First-principles data

- amorphous In-Ga-Zn-O (In:Ga:Zn = 2:1:1), O atom (neighbours Ga at 1.87 Å (which has 5 O), In at 2.21 Å (6 O), In at 2.24 Å (6 O), Zn at 2.26 Å (4 O)), pristine, quenched model 3, 1 eV broadening, energies calibrated against the measured ZnO peak: LAK with a full core hole on r2SCAN geometries (remark: such values missed their lab check; a learned potential made the glass) onset of the O K-edge absorption (where the cross-section reaches 0.25 Mb) 531.89 eV, centroid of the O K-edge absorption (over 528 to 548 eV) 538.58 eV, peak energy of the O K-edge absorption (1st of 3 peaks) 533.8 eV, peak energy of the O K-edge absorption (2nd of 3 peaks) 539.7 eV, peak energy of the O K-edge absorption (3rd of 3 peaks) 542.7 eV
- 2×1 reconstruction of the clean Si(001) surface, reaction As (second layer) + Si (top layer) → As (top layer) + Si (second layer) (direct exchange between the top two layers; the two bonded atoms swap places directly, with no adatom or vacancy to help), 2.36 nm² supercell: transition-state theory on HSE06-D3(BJ)//r2SCAN+rVV10 (remark: not checked against measurements; a bare dimer is flat rather than buckled in some state; its electronic state is in doubt) log10 of the rate constant of crossing the barrier in s⁻¹ (400 °C) 3.6, log10 of the rate constant of crossing the barrier in s⁻¹ (600 °C) 5.8, log10 of the rate constant of crossing the barrier in s⁻¹ (800 °C) 7.2, log10 of the rate constant of crossing the barrier in s⁻¹ (1000 °C) 8.1